Calculated properties

| Compound | Case | Method | Remark | Result |
|---|---|---|---|---|
| Sb in place of Si at the interface of Er3Si5(0001) on Si(111) | 1.3×10¹⁴ per cm² | r²SCAN | the Fermi level reaches a band edge; a lone dopant may differ; an idealized interface; this method failed its lab check | Schottky barrier height for electrons, φBn 0.04 eV; p-type Schottky barrier height 0.74 eV |
| Si(111) contacted by PtZn | - | r2SCAN with HSE06 band edges | this method failed its lab check | barrier height ΦBn 0.49 eV; barrier height ΦBp 0.63 eV |
| Sn(110) on top of AgInSe2(110) | - | r2SCAN+rVV10 with HSE06 band edges | this method failed a lab check: a barrier's change between two metals on one substrate | barrier height ΦBn -0.14 eV; barrier height ΦBp 1.03 eV |
| Si(111) contacted by V3Si, with segregated Li | - | r2SCAN with HSE06 band edges | this method failed its lab check | barrier height ΦBn 0.32 eV; barrier height ΦBp 0.80 eV |
| Au(001) on Sc2O3(110) (bixbyite structure) | - | r2SCAN+rVV10 with HSE06 band edges | - | barrier height ΦBn 3.09 eV |
| Si(110) contacted by YNi | - | r2SCAN with HSE06 band edges | this method failed its lab check | barrier height ΦBn 0.53 eV; barrier height ΦBp 0.59 eV |
| CuZn(110)/InSe monolayer junction | - | r2SCAN+rVV10 with HSE06 band edges | this method failed a lab check: a barrier's change between two contacts, against spectra | barrier height ΦBn 0.252 eV; barrier height ΦBp 2.16 eV |
| Zr3Co on 4H-SiC(000-1) | - | r2SCAN with HSE06 band edges | this method failed its lab check | barrier height ΦBn 0.88 eV; barrier height ΦBp 2.26 eV |
| Au3Cu on β-Ga2O3(100) | - | r2SCAN with HSE06 band edges | this method failed its lab check | barrier height ΦBn 0.55 eV; barrier height ΦBp 3.63 eV |
| Co(0001) on Al-ended LiAlO2(101) (γ-LiAlO2 structure) | - | r2SCAN+rVV10 with HSE06 band edges | - | barrier height ΦBn 3.23 eV |
| AlN(000-1) contacted by Nb | - | r2SCAN with HSE06 band edges | this method failed its lab check | barrier height ΦBn 0.67 eV; barrier height ΦBp 4.94 eV |
| InAlAs2(110) contacted by YB12 | - | r2SCAN with HSE06 band edges | this method failed its lab check | barrier height ΦBn 0.64 eV; barrier height ΦBp 0.72 eV |
| P63/mmc La(0001) on P63/mmc Sc2O2S(0001) | - | r2SCAN+rVV10 with HSE06 band edges | this method failed a lab check: a barrier's change between two metals on one substrate | barrier height ΦBn 0.39 eV; barrier height ΦBp 2.86 eV |
| CuSe2(010) on top of CaF2(111) | - | r2SCAN+rVV10 with HSE06 band edges | this method failed a lab check: a barrier's change between two metals on one substrate | barrier height ΦBn 4.98 eV; barrier height ΦBp 4.52 eV |
| LuIr2(111) on top of CdTe(110) | - | r2SCAN+rVV10 with HSE06 band edges | this method failed a lab check: a barrier's change between two metals on one substrate | barrier height ΦBn -0.06 eV; barrier height ΦBp 1.35 eV |
| β-Ga2O3(001) contacted by Rh3Se8 | - | r2SCAN with HSE06 band edges | this method failed its lab check | barrier height ΦBn 1.19 eV; barrier height ΦBp 3.00 eV |
| interface between RuAl(110) and LaOCl(001) | - | r2SCAN+rVV10 with HSE06 band edges | - | barrier height ΦBn 1.79 eV |
| AlAs(001) contacted by Sb | - | r2SCAN with HSE06 band edges | this method failed a lab check: a barrier's change between two contacts on one III–V crystal; this method failed a lab check: a barrier's change between two nitrides or other such compounds on Si or Ge | barrier height ΦBn 0.62 eV; barrier height ΦBp 1.37 eV |
| Nb(110) on top of TiCoSb(110) | - | r2SCAN+rVV10 with HSE06 band edges | this method failed a lab check: a barrier's change between two metals on one substrate | barrier height ΦBn 0.53 eV; barrier height ΦBp 0.87 eV |
| TiW(100) [bcc (100)] on top of rhombohedral CuAlO2(01-12) | - | r2SCAN+rVV10 with HSE06 band edges | this method failed a lab check: a barrier's change between two metals on one substrate | barrier height ΦBn 1.60 eV; barrier height ΦBp 1.90 eV |
| MoIr on AlGaN2(0001) | - | r2SCAN with HSE06 band edges | this method failed its lab check | barrier height ΦBn 2.58 eV; barrier height ΦBp 1.61 eV |
| CdS(0001) contacted by TiN | - | r2SCAN with HSE06 band edges | this method failed a lab check: a barrier's change between two contacts on one III–V crystal; this method failed a lab check: a barrier's change between two nitrides or other such compounds on Si or Ge | barrier height ΦBn 0.17 eV; barrier height ΦBp 2.00 eV |
| AlAs(110) contacted by ZrIr2 | - | r2SCAN with HSE06 band edges | this method failed its lab check | barrier height ΦBn 0.51 eV; barrier height ΦBp 1.48 eV |
| Si(110) contacted by LaB6 | - | r2SCAN with HSE06 band edges | this method failed its lab check | barrier height ΦBn 0.16 eV; barrier height ΦBp 0.96 eV |